Calculated properties

compound & space group & case & functional & remark & result \\
\hline
AuAlS2 & R-3m & - & DFT-PBEsol & - & frequency of the lowest Γ-point optical mode (negative values denote imaginary frequencies) 88.24 cm-1; mean electronic dielectric constant ε∞ 8.133; average lattice thermal conductivity at 300 K 13.05 W m⁻¹ K⁻¹; lattice thermal conductivity κ⊥ (normal to c) at 300 K 10.20 W m⁻¹ K⁻¹; κL,c(300 K) 18.73 W m⁻¹ K⁻¹; directionally averaged lattice thermal conductivity at 300 K without isotope scattering 13.09 W m⁻¹ K⁻¹ \\
SrIn5 & P6/mmm & - & optB86b-vdW & - & N(E) within ~0.2 eV of EF 0.474 states/eV per atom \\
monoclinic ordered NbAs0.25P0.75 & C2 & -1.5% biaxial strain in the (001) plane & DFT-PBEsol & without LO-TO splitting & highest optical phonon frequency at Γ 425 cm-1 \\
A15 Mo3Al & Pm-3n & - & PET-OMAD-S (machine-learned potential) & - & polycrystalline longitudinal sound velocity 6.790 km s⁻¹; polycrystalline transverse sound velocity 3.895 km s⁻¹; elastic-constant Debye temperature TD 523.8 K \\
hexagonal CGeNbTi & P-6m2 & - & DFT-PBEsol & - & formation energy from the elements -0.77 eV atom⁻¹ \\
trigonal HfZn2 & P-3m1 & - & DFT-HSE06 & - & N(E) within ~0.2 eV of EF 0.314 states/eV per atom \\
ZrRuSi2 & R-3m & - & DFT-HSE06 & - & calculated bandgap 0.00 eV \\
cubic Br3Ca2F & Pn-3m & - & DFT-HSE06 & - & calculated bandgap 5.36 eV \\